Computed values

clean m-ZrO2(-111), surface Zr atom (bonded to 6 O, and to O of the adsorbate; 1.4 Å below the adsorbate-free surface's top heavy atom; one of 2 alike) beside reacted dicobalt hexacarbonyl tert-butylacetylene (rearranged), adsorption density 0.75 nm⁻² | r2SCAN on r2SCAN+rVV10 geometries (remark: other products may be lower) | ground-state Bader charge of Zr: 2.64 e | q_Bader(Zr) with the core hole (hole charge included): 2.69 e | difference between the highest and lowest initial-state Zr 3d5/2 shifts of like atoms: 0.10 eV
clean m-HfO2(-111), Zr atom (in C6H18N3Zr; bonded to 3 N, and to 3 O of the surface) of the adsorbed product of the step Zr(NMe2)4 → Zr(NMe2)3* + NMe2*, adsorption density 0.76 nm⁻² | r2SCAN on r2SCAN+rVV10 geometries (remark: the product may have lower forms) | ground-state Bader charge of Zr: 2.46 e | q_Bader(Zr) with the core hole (hole charge included): 2.41 e | Bader electrons gained by the adsorbate upon core-hole creation (overestimates the charge transfer): 0.42
ordered Hf0.5Zr0.5O2 [No. 7], O vacancy next to a Ta-on-Hf substitution (V_O–Ta_Hf), polar orthorhombic phase, Hf and Zr in alternate (001) planes, charge -3, on the O site with 2 Zr at 2.04 to 2.16 Å and 1 Hf at 2.13 Å, atom: Zr with 6 O at 2.20 to 2.48 Å and 1 Ta at 2.79 Å, 1.8 Å from the defect | r2SCAN | ground-state Bader charge of Zr: 2.04 e | defect-induced change in the Bader charge on zirconium: -0.63 e